Formula  Space group  Theory  Result
SnWF6  C2/c  r²SCAN+U  net spin moment 0.25 μB/atom
NiCuZn2  P4/mmm  r²SCAN  unscreened Drude plasma energy 7.44 eV; lowest bare plasma energy over all polarisations 7.16 eV; energy of the lowest-lying plasmon 13.07 eV; fraction of incident sunlight absorbed by an opaque specimen 32 %; fraction of daylight transmitted by a 10-nm-thick film 29 %; width of the photon-energy range with hyperbolic dispersion 0.00 eV